Simulation summary

- tetragonal Fr₂PtH₄ (space group I4/mmm, no. 139), point defect V(Pt)[0], supercell size: 28 atoms, reference: pure elements: r2SCAN meta-GGA defect formation energy 5.13 eV